1. cyclo[C(CHCH3)CHCHCHCH]_ad + O_ad → cyclo[C(CHCH2)CHCHCHCH]_ad + OH_ad on the (100) surface of Rh: rev-vdW-DF2 (remark: a lower path, on which other bonds change too, may exist) C-H bond length in the transition state (breaking bond) 1.34 Å, TS H···O distance (bond formation) 1.23 Å, abs(ν_imag) at the TS, rigid slab 1250 cm-1, Q_ads^TS (Bader, net) -0.73 e, ZPVE correction to the forward barrier height -0.12 eV
2. the reaction cyclo[CH2CH2CH2CH2CH2]* → cyclo[CH2CH2CH2CH2CH]* + H* on Si-terminated Mo5Si3(110): rev-vdW-DF2 C-H bond length in the transition state (breaking bond) 1.56 Å, abs(ν_imag) at the TS, rigid slab 913 cm-1, Q_ads^TS (Bader, net) -0.31 e, ZPVE correction to the forward barrier height -0.17 eV
3. the reaction Ni(dmap)2* → Ni(CH3N(CH3)CH2C(CH3)O)(dmap)* + H* on Ni/Si-terminated NiSi(111), dmap: 1-dimethylamino-2-propoxide: rev-vdW-DF2 C-H bond length in the transition state (breaking bond) 1.62 Å, abs(ν_imag) at the TS, rigid slab 766 cm-1, Q_ads^TS (Bader, net) -1.91 e
4. the reaction Co(acac)3* → Co(CH3C(O)CHC(CH2)O)(acac)2* + H* on Co/Si-terminated CoSi(100) precovered with 14.1 Si per nm², 1.56 nm² cell, acac: acetylacetonate: rev-vdW-DF2 (remark: the surface itself rearranges) C-H bond length in the transition state (breaking bond) 1.54 Å, abs(ν_imag) at the TS, rigid slab 876 cm-1, Q_ads^TS (Bader, net) -1.39 e, ZPVE correction to the forward barrier height -0.20 eV
5. cyclo[CCHCH(O)CHCH]_ad + O_ad → cyclo[CCCHCH(O)CH]_ad + OH_ad on the (100) surface of Ir: rev-vdW-DF2 C-H bond length in the transition state (breaking bond) 1.39 Å, TS H···O distance (bond formation) 1.43 Å, abs(ν_imag) at the TS, rigid slab 1589 cm-1, Q_ads^TS (Bader, net) -1.49 e, ZPVE correction to the forward barrier height -0.14 eV
6. the reaction CH2CCH* → CH2CC* + H* on Al/Cu-terminated η2-CuAl(001) (axes b < c < a): rev-vdW-DF2 C-H bond length in the transition state (breaking bond) 1.71 Å, abs(ν_imag) at the TS, rigid slab 602 cm-1, Q_ads^TS (Bader, net) -2.00 e, ZPVE correction to the forward barrier height -0.16 eV
7. surface dissociation step CH3NCH2* + * → CH3NCH* + H* on Co/Si-terminated CoSi2(110): rev-vdW-DF2 C-H bond length in the transition state (breaking bond) 1.52 Å, abs(ν_imag) at the TS, rigid slab 710 cm-1, Q_ads^TS (Bader, net) -1.21 e, ZPVE correction to the forward barrier height -0.16 eV
8. formation of cyclo[C(CH3)CH2CH2CH2CH2]* and H* from cyclo[CH(CH3)CH2CH2CH2CH2]* on the HfN(100) facet with Hf/N termination: rev-vdW-DF2 C-H bond length in the transition state (breaking bond) 1.55 Å, abs(ν_imag) at the TS, rigid slab 1034 cm-1, Q_ads^TS (Bader, net) -0.30 e, ZPVE correction to the forward barrier height -0.16 eV